## Na_i in amorphous Si3N4, charge +1, mean over cells' lowest sites
r2SCAN results
remark: a learned potential made the glass; the guest binds to a flaw of the glass in some cells
electrons lost by Na according to Bader charge analysis: 0.87 e
M_tot: 0 μB

## extra Na atom in organosilicate glass (SiCOH) with one methyl group to each Si, charge +1, mean over cells
r2SCAN results
remark: the glass is a bond-switching model
Bader charge of Na in the initial-state minimum before the hop: 0.90 e
total magnetic moment in the initial state of migration: 0 μB
first-neighbor distance of Na at the starting point of the migration path: 2.30 Å
host strain energy at the start of the migration path: 0.48 eV

## single Na atom on freestanding monolayer 1H-MoTe2 with a V_Mo defect, where it lands
r2SCAN+rVV10 results
electrons lost by Na according to Bader charge analysis: 0.88 e
Hirshfeld spin population of Na, N↑ − N↓: 0.02 μB
M_tot: 5 μB
shortest Na–Te distance d_min: 3.06 Å

## single Na atom on S-deficient freestanding monolayer 1T-SnS2, with a closest pair of S atoms removed from the top and bottom surfaces, where it lands
r2SCAN+rVV10 results
electrons lost by Na according to Bader charge analysis: 0.90 e
Hirshfeld spin population of Na, N↑ − N↓: 0.01 μB
M_tot: 1 μB
shortest Na–S distance d_min: 2.74 Å

## an extra Na atom in organosilicate glass (SiCOH) with two methyl groups to three Si, charge 0, mean over cells
r2SCAN results
remark: the glass is a bond-switching model; charge or spin leaves the guest in some cells
Bader charge of Na in the initial-state minimum before the hop: 0.54 e
total magnetic moment in the initial state of migration: 1 μB
first-neighbor distance of Na at the starting point of the migration path: 2.48 Å
host strain energy at the start of the migration path: 0.13 eV

## substitutional Na on the Ru site in amorphous Ru37Ta37N26, mean over sites
r2SCAN results
remark: a learned potential made the glass
electrons lost by Na according to Bader charge analysis: 0.74 e
Bader atomic volume of Na: 6.8 Å³
magnetic moment of the sodium atom, m(Na): 0.0 μB
nearest-neighbor distance of Na: 2.44 Å

## ZnSe [No. 216], substitutional Na on the Zn site at the (111) intrinsic stacking fault, charge -1
r2SCAN results
Bader charge on Na at the site closest to the fault plane: 0.82 e
d_NN(Na), site closest to fault plane: 2.672 Å
Bader charge of Na far from the fault: 0.82 e
distance between Na and its closest neighboring atom, far from the fault: 2.664 Å

## Na_i in amorphous W2C, relaxed from the largest voids, mean over sites
r2SCAN results
remark: a learned potential made the glass
net Bader charge on Na in the relaxed resting position: 0.75 e
Bader volume of Na at rest: 6.0 Å³
magnetic moment on Na at its relaxed site: 0.0 μB
d_min(Na–X) at rest, X = any neighbouring atom: 2.20 Å

## Na_i in amorphous AlN, charge +1, mean over cells' lowest sites
r2SCAN results
remark: a learned potential made the glass
electrons lost by Na according to Bader charge analysis: 0.83 e
M_tot: 0 μB

## an extra Na atom in amorphous SiOCN with 11% H, charge +1, mean over cells
r2SCAN results
remark: the glass is a bond-switching model
Q_Bader(Na) at the saddle point of the migration path: 0.92 e
net spin moment at the transition state of migration: 0 μB
d_NN(Na) at the migration transition state: 2.26 Å
E_strain of the glass (transition state of migration): 0.38 eV

## an extra Na atom in amorphous Ta50C25N25, relaxed from the largest voids, mean over sites
r2SCAN results
remark: a learned potential made the glass
net Bader charge on Na in the relaxed resting position: 0.77 e
Bader volume of Na at rest: 6.3 Å³
magnetic moment on Na at its relaxed site: 0.0 μB
d_min(Na–X) at rest, X = any neighbouring atom: 2.20 Å

## BAs [No. 216], interstitial sodium at a coherent (111) twin boundary, a rotation twin, charge +1
r2SCAN results
Bader charge on Na at the most stable fault site: 0.78 e
distance between sodium and its closest atom at the energetically most favorable site in the fault: 2.273 Å
Bader charge of Na far from the fault: 0.76 e
distance between Na and its closest neighboring atom, far from the fault: 2.192 Å

## an extra Na atom in amorphous TiN, relaxed from the largest voids, mean over sites
r2SCAN results
remark: a learned potential made the glass
net Bader charge on Na in the relaxed resting position: 0.80 e
Bader volume of Na at rest: 6.9 Å³
magnetic moment on Na at its relaxed site: 0.0 μB
d_min(Na–X) at rest, X = any neighbouring atom: 2.15 Å

## ZnO [No. 186], Na replacing Zn at the I_2 fault, (0001) plane,, charge -1
r2SCAN results
Bader charge on Na at the site closest to the fault plane: 0.85 e
d_NN(Na), site closest to fault plane: 2.181 Å
Bader charge of Na far from the fault: 0.86 e
distance between Na and its closest neighboring atom, far from the fault: 2.178 Å

## one Na atom on free-standing monolayer 1H-NbS2 with one S vacancy in the upper face, where it lands from above
rev-vdW-DF2 results
electrons lost by Na according to Bader charge analysis: 0.89 e
Hirshfeld spin population of Na, N↑ − N↓: 0.00 μB
M_tot: 0 μB
shortest Na–S distance d_min: 2.77 Å

## one excess Na atom in hydrogenated a-SiCN at 39 at.% H, charge 0, mean over cells' lowest sites
r2SCAN results
remark: the glass is a bond-switching model; charge or spin leaves the guest in some cells
electrons lost by Na according to Bader charge analysis: 0.76 e
M_tot: 1 μB